Calculated properties

| compound | space group | case | functional | remark | result |
|---|---|---|---|---|---|
| AsIn₃PSb | #156 | - | PET-OMat-S (machine-learned potential) | - | elastic constant C44 18.97 GPa; Poisson's ratio (Hill average) 0.293; Vickers hardness (empirical estimate) 3.225 GPa; longitudinal speed of sound in a polycrystal 3.764 km/s; transverse speed of sound in a polycrystal 2.038 km/s; elastic Debye temperature 216.0 K |
| hafnium tungsten nitride HfWN₂ | #187 | - | SevenNet-0 (machine-learned potential) | - | elastic constant C44 52.28 GPa; Poisson's ratio (Hill average) 0.382; longitudinal speed of sound in a polycrystal 4.944 km/s; transverse speed of sound in a polycrystal 2.161 km/s; elastic Debye temperature 333.5 K |
| gallium aluminum phosphide Ga₂AlP₃ | #156 | fixed Ga₂AlAs₃ cell | PET-MAD-S 1.6+D3(BJ) (machine-learned potential) | - | elastic constant C44 39.54 GPa; Poisson's ratio (Hill average) 0.163; longitudinal speed of sound in a polycrystal 5.865 km/s; transverse speed of sound in a polycrystal 3.721 km/s; elastic Debye temperature 431.7 K |
| AlB₂InN₄ | #156 | - | MACE-MPA-0 (machine-learned potential) | - | elastic constant C44 41.67 GPa |
| Hf3GeO8 | R-3 | - | PET-OMAD-S+D3(BJ) (machine-learned potential) | doubtful | elastic constant C44 122.4 GPa; Poisson's ratio (Hill average) 0.303; longitudinal speed of sound in a polycrystal 6.412 km/s; transverse speed of sound in a polycrystal 3.407 km/s; elastic Debye temperature 519.9 K |
| Ga2SeS | P-6m2 | - | PET-OMat-S+D3(BJ) (machine-learned potential) | - | elastic constant C44 8.97 GPa |
| YPd3Ge | P4mm | - | PET-MAD-S 1.6 (machine-learned potential) | - | elastic constant C44 33.96 GPa |
| Pt-Cu-Al compound PtCuAl | #156 | - | PET-OMat-S (machine-learned potential) | - | elastic constant C44 53.81 GPa; Poisson's ratio (Hill average) 0.348; longitudinal speed of sound in a polycrystal 4.346 km/s; transverse speed of sound in a polycrystal 2.097 km/s; elastic Debye temperature 288.8 K |